Computed values

Task: estimate the rev-vdW-DF2 result for the AlI₂ + NiCl₂ → AlClI₂ + NiCl reaction with all species adsorbed on Al-terminated Ni₂Al₃(101̄1) (remark: this method missed its lab check; close to its periodic image, so may depend on the cell's size; the barrier may be far too high, as the top wasn't joined to the reactant; no saddle, as the path falls straight to the products).
Answer: maximum energy along the proposed reaction path, relative to the separately adsorbed reactants 0.48 eV

Task: estimate the rev-vdW-DF2 result for the Al(CH₃)₃* + CuI* → Al(CH₃)₃I* + Cu* reaction on the θ phase of CuAl₂, (101) surface, Al/Cu-terminated (remark: this method missed its lab check; the surface itself rearranges; no saddle was found on the path; further bonds break past the saddle; the top lies below the separated reactants or products).
Answer: maximum energy along the proposed reaction path, relative to the separately adsorbed reactants 0.09 eV